First-principles data

We ran r²SCAN on Ba2LaMg (P4mm) and found that its calculated energy gap is 0.00 eV.